1. RbAcCuO3 (C2/m): HSE06 computed E_g 3.09 eV
2. Ac2SiCl2 (P-3m1, #164): HSE06 computed E_g 1.00 eV
3. AgPd(SO4)2 (C2/m, #12): HSE06 computed E_g 1.23 eV
4. RbTlS5 (Cm, #8): HSE06 computed E_g 2.22 eV
5. Rb3Ac2InO6 (C2/m): HSE06 computed E_g 3.58 eV
6. Ag2CuPSe4 (I-4): HSE06 computed E_g 1.28 eV
7. K2BaSb2O7 (I4/mmm): HSE06 computed E_g 1.73 eV
8. CuHgSBr (Pmma, #51): HSE06 computed E_g 1.90 eV
9. InGaAl2S6 (C2/c, #15): HSE06 computed E_g 2.44 eV
10. TaBSe (R-3m, #166): HSE06 computed E_g 0.00 eV
11. TaPd6Au5 (Cmmm, #65): HSE06 computed E_g 0.00 eV
12. Cu10Fe2Sb4S13 (I-42m, #121): r2SCAN computed E_g 0.34 eV
13. Sb2(HPO3)3 (P-1): HSE06 computed E_g 5.22 eV
14. BaMn2Se3 (Cmcm, #63): HSE06 computed E_g 2.09 eV
15. Zr6PtSb2 (P-62m, #189): r2SCAN computed E_g 0.00 eV
16. NiCoSe4 (P21/c): r2SCAN computed E_g 0.00 eV
17. NiRu2B2 (P4/mbm, #127): r2SCAN computed E_g 0.00 eV
18. Rb2Ca2AsP (P4mm): HSE06 computed E_g 2.23 eV
19. NaCrPo2 (P-3m1, #164): r²SCAN+rVV10 computed E_g 0.00 eV
20. KNa4GaO4 (Pbca): HSE06 computed E_g 4.14 eV
21. K2Mn(SO4)2·4H2O (P-1, #2): r²SCAN+U computed E_g 4.60 eV
22. LaMg2In (F-43m, #216): r2SCAN computed E_g 0.00 eV
23. Na3Cr3SnS8 (R-3m, #166): r2SCAN computed E_g 1.57 eV
24. Sr3InO (P63/mmc): HSE06 computed E_g 0.00 eV